First-principles data

At the PBEsol level, the (112̄0) surface plane of CoPdNi [P3m1, No. 156] (t_film = 5.2 Å) shows a mean distance to the nearest neighbour of 2.386 Å, a distance between the film's outermost nuclei of 4.120 Å and a shortest distance between two atoms of 2.312 Å.